Calculated properties

Task: estimate the r²SCAN+rVV10 result for one Na atom on free-standing graphene with a single C vacancy, at 2% biaxial tension (remark: not checked against measurements; the saddle is unconfirmed; assumes that the spin changes freely).
Answer: E<sub>b</sub> for penetration through the sheet, from the landing site 4.95 eV

Task: estimate the RPBE on rev-vdW-DF2 geometries result for 1H-NbS<sub>2</sub> monolayer, free-standing, with one top-side S point vacancy and one Ti atom (remark: not checked against measurements).
Answer: permeation barrier through the sheet from the upper side, relative to the adsorption site where the atom lands 1.25 eV and through-sheet diffusion barrier from below, starting at the landing site 1.81 eV

Task: estimate the RPBE on r²SCAN+rVV10 geometries result for one Cu atom on free-standing pristine monolayer 1T-PtSe2 (remark: not checked against measurements).
Answer: E<sub>b</sub> for penetration through the sheet, from the landing site 1.38 eV and activation energy for penetration of the sheet from its lowest-energy site 1.41 eV

Q: What does r²SCAN+rVV10 give for a single Au adatom on suspended graphene containing a divacancy with its 4 edge atoms alternately replaced by N and O (remark: not checked against measurements)?
A: The E<sub>b</sub> for penetration through the sheet, from the landing site is 0.88 eV.

Q: What does rev-vdW-DF2 on r²SCAN+rVV10 geometries give for a lone Ca atom on a free-standing graphene sheet with a 555777-type double vacancy (remark: not checked against measurements)?
A: The E<sub>b</sub> for penetration through the sheet, from the landing site is 8.22 eV.

Q: What does rev-vdW-DF2 on r²SCAN+rVV10 geometries give for lone sodium atom on a free-standing one-layer 1H-WSe<sub>2</sub> membrane with a top-side Se vacancy dimer (remark: not checked against measurements)?
A: The permeation barrier through the sheet from the upper side, relative to the adsorption site where the atom lands is 5.85 eV and the through-sheet diffusion barrier from below, starting at the landing site is 5.34 eV.

Task: estimate the HSE06+rVV10 on r²SCAN+rVV10 geometries result for single Rh atom on suspended h-BN monolayer with a tetravacancy centred on one N whose 6 edge atoms are substituted by O (remark: not checked against measurements).
Answer: E<sub>b</sub> for penetration through the sheet, from the landing site 0.38 eV

Q: What does rev-vdW-DF2 on r²SCAN+rVV10 geometries give for lone Au atom on a substrate-free h-BN monolayer having a single vacancy at an B site (remark: not checked against measurements; assumes that the spin changes freely; leaving the opening costs more)?
A: The E<sub>b</sub> for penetration through the sheet, from the landing site is 0.75 eV.

Task: estimate the HSE06+rVV10 on r²SCAN+rVV10 geometries result for one Y atom on free-standing pristine monolayer 1H-MoS2 (remark: not checked against measurements).
Answer: E<sub>b</sub> for penetration through the sheet, from the landing site 3.59 eV

Task: estimate the r²SCAN+rVV10 result for free-standing monolayer 1H-MoS<sub>2</sub> at 4% biaxial tension with two S vacancies, one in each face and as close as possible, plus one adsorbed Ti atom (remark: not checked against measurements; leaving the opening costs more).
Answer: E<sub>b</sub> for penetration through the sheet, from the landing site 1.94 eV

Task: estimate the RPBE on r²SCAN+rVV10 geometries result for single yttrium adatom on suspended monolayer WS<sub>2</sub> (1H polytype) without defects (remark: not checked against measurements; assumes that the spin changes freely).
Answer: E<sub>b</sub> for penetration through the sheet, from the landing site 5.95 eV

Q: What does RPBE on r²SCAN+rVV10 geometries give for K adatom on freestanding 1H-MoS<sub>2</sub> (monolayer) with one Mo atom substituted by Nb (remark: not checked against measurements)?
A: The E<sub>b</sub> for penetration through the sheet, from the landing site is 12.17 eV.

Q: What does rev-vdW-DF2 give for 1H-NbS<sub>2</sub> monolayer, free-standing, with one top-side S point vacancy and one Nb atom (remark: not checked against measurements; a trap on the path costs more to leave)?
A: The permeation barrier through the sheet from the upper side, relative to the adsorption site where the atom lands is 1.44 eV and the through-sheet diffusion barrier from below, starting at the landing site is 1.71 eV.

Q: What does RPBE on r²SCAN+rVV10 geometries give for one Mo atom on a free-standing GaS monolayer missing one S atom from its upper face (remark: not checked against measurements; a trap on the path costs more to leave; from below, a trap on the path costs more to leave; assumes that the spin changes freely)?
A: The permeation barrier through the sheet from the upper side, relative to the adsorption site where the atom lands is 1.94 eV and the through-sheet diffusion barrier from below, starting at the landing site is 0.50 eV.

Q: What does HSE06+rVV10 on r²SCAN+rVV10 geometries give for 1H-WSe<sub>2</sub> monolayer, free-standing, with one top-side Se point vacancy and one Pd atom (remark: not checked against measurements)?
A: The permeation barrier through the sheet from the upper side, relative to the adsorption site where the atom lands is 5.52 eV and the through-sheet diffusion barrier from below, starting at the landing site is 3.06 eV.

Task: estimate the RPBE on r²SCAN+rVV10 geometries result for one platinum atom on an unsupported 1T-HfS<sub>2</sub> monolayer with two sulfur vacancies, one on each side, at the closest possible distance (remark: not checked against measurements; leaving the opening costs more).
Answer: E<sub>b</sub> for penetration through the sheet, from the landing site 1.60 eV